Computed values

SrRh₄P₃ (P4/mmm, tetragonal) / MS-PBEl / density of states within about 0.2 eV of the Fermi level 0.325 states/eV per atom
CsNaLiNiO₂ (I4̄m2, tetragonal) / PBEsol / volume 15.9 Å³/atom
niobium ditelluride (P6₃/mmc, hexagonal), +2% (0001) biaxial strain, out-of-plane dimension fixed / r2SCAN+D3(BJ) / density of states within about 0.4 eV of the Fermi level 0.666 states/eV per atom / energy relative to the unstrained cell 8.581 meV/atom / mean in-plane stress, positive in tension 2.654 GPa
Cd₂AlBiO₆ (R3, rhombohedral) / r²SCAN / electron effective mass 0.19 m_e
Ba₃Cu₆SiGe₂ (C2/m, monoclinic), biaxially strained by +2.25% in the (001) plane / r²SCAN / lattice constant a 7.474 Å / lattice constant b 12.94 Å / lattice constant c 6.123 Å / density 5.932 g/cm³ / mean distance to the nearest neighbour 2.644 Å / shortest distance from Ba to its first shell of neighbours 3.122 Å
ErAlH6 (R-3m) / PBEsol / magnetic moment 0.37 μB/atom
Cs₂NaLaBr₂Cl₄ (P4/mmm, tetragonal), P4/mmm atomic arrangement with 33% mixed pairs / LDA (remark: doubtful: it includes the strain energy of another functional's geometry) / energy relative to the I4/mmm order 45.80 meV/atom
Ge₆SiO₈ (F4̄3m, cubic) / SevenNet-0 (machine-learned potential) / shear modulus (Hill average) 19.02 GPa / Young's modulus (Hill average) 48.32 GPa / elastic constant C11 54.33 GPa / elastic constant C12 25.39 GPa / elastic constant C44 22.84 GPa / Poisson's ratio (Hill average) 0.270
rhodium aluminide (P2₁3, cubic) / r²SCAN / bulk modulus 195 GPa
LiRa₂ReO₆ (Fm3̄m, cubic) / revTPSS / volume 14.1 Å³/atom
Bi₃RuFe₂O₉ (C2/m, monoclinic) / PBEsol / density of states within about 0.4 eV of the Fermi level 0.614 states/eV per atom / spin polarisation near the Fermi level -43.43 % / largest spin moment on one atom 2.558 μB
Co₄Ag (R3̄m, rhombohedral) / MACE-MPA-0 (machine-learned potential) / formation energy 0.22 eV/atom
Ni₄Co₂AuIn₃ (Pm, monoclinic) / HSE06 / magnetic moment 0.62 μB/atom
Bi₂TeO₆ (Aea2, orthorhombic) / PET-OMat-S (machine-learned potential) (remark: without LO-TO splitting) / highest zone-center phonon 702 cm-1
WRhNi₂ (I4/mmm, tetragonal) / PBEsol / elastic constant C13 219.8 GPa / elastic constant C33 376.0 GPa / elastic constant C44 164.8 GPa / Poisson's ratio (Hill average) 0.319 / longitudinal speed of sound in a polycrystal 5.713 km/s / transverse speed of sound in a polycrystal 2.947 km/s
titanium diselenide (R3̄m, rhombohedral) / rev-vdW-DF2 / density of states within about 0.2 eV of the Fermi level 0.316 states/eV per atom